Simulation summary

Ce₄N₂S₃ (C2/m, No. 12); r2SCAN; mean net atomic charge of Ce from Bader analysis 1.86 e; mean net atomic charge of N from Bader analysis -1.66 e; mean net atomic charge of S from Bader analysis -1.37 e
Sc-Ir-Al compound Sc₄IrAl₁₂ (Im3̄m, No. 229); r2SCAN; mean net atomic charge of Sc from Bader analysis 1.37 e; mean net atomic charge of Ir from Bader analysis -4.50 e; mean net atomic charge of Al from Bader analysis -0.08 e
La₇Br₁₂Cl (R3̄, No. 148); r²SCAN+rVV10; mean net atomic charge of La from Bader analysis 1.49 e; mean net atomic charge of Br from Bader analysis -0.74 e; mean net atomic charge of Cl from Bader analysis -1.54 e
Cr23C6-type Fe23B6 (Fm-3m); r2SCAN; mean net atomic charge of Fe from Bader analysis 0.24 e; mean net atomic charge of B from Bader analysis -0.92 e
Zn-Ga-Al compound Zn₄GaAl₇ (P3̄m1, No. 164); r2SCAN; mean net atomic charge of Zn from Bader analysis -0.40 e; mean net atomic charge of Ga from Bader analysis -0.48 e; mean net atomic charge of Al from Bader analysis 0.30 e
NaTlTiF6 (P312); r2SCAN; mean net atomic charge of Na from Bader analysis 0.91 e; mean net atomic charge of Tl from Bader analysis 0.94 e; mean net atomic charge of Ti from Bader analysis 2.54 e; mean net atomic charge of F from Bader analysis -0.73 e
strontium platinum phosphide Sr₂Pt₈P (Amm2, No. 38); r2SCAN; mean net atomic charge of Sr from Bader analysis 1.46 e; mean net atomic charge of Pt from Bader analysis -0.40 e; mean net atomic charge of P from Bader analysis 0.27 e
Sr8GaGe2 (C2/m); r2SCAN; mean net atomic charge of Sr from Bader analysis 1.03 e; mean net atomic charge of Ga from Bader analysis -3.03 e; mean net atomic charge of Ge from Bader analysis -2.60 e